Calculated properties

With DFT-r2SCAN, we obtain for Co-for-Si substitution at the Si-terminated CoSi₂(111)/N-terminated TaN(0001) (WC-type) CSL interface (substituting on the most open Si site, one antisite atom per 0.86 nm², matched at 7:12 surface cells, rotated by 10.9°, TaN strained by -2.2% and -2.2%) (remark: not checked against measurements; an idealized interface, with no sites tried inside the TaN; a lower structure may exist; the clean interface may be only metastable; the antisite atom relaxes over 1 Å off that site) a segregation energy from a substitutional site in bulk CoSi2 (negative if bound) of 0.22 eV.

Calculations on Ni(CH2CHCH2)Cp adsorbed on Ni/Si-terminated NiSi(010) (axes b < a < c) with r2SCAN+rVV10//rev-vdW-DF2 (remark: the same calculation in rev-vdW-DF2 missed its lab check on binding energies) yield a harmonic free energy of adsorption at 10 Pa (200 °C) of -1.12 eV, a harmonic free energy of adsorption at 10 Pa (300 °C) of -0.83 eV and a harmonic free energy of adsorption at 10 Pa (400 °C) of -0.55 eV.